DFT results

crystal  symmetry  method  bare intraband plasma frequency ħω_p [eV]  minimum unscreened plasma energy over polarizations [eV]  lowest plasmon frequency [eV]  LSPR quality factor −ε′/ε″ (λ = 633 nm)  αs (opaque sample) [%]  T_vis of a 10 nm film [%]
monoclinic CrNiB  C2/m  r2SCAN  2.31  1.49  22.84  0.08  40  18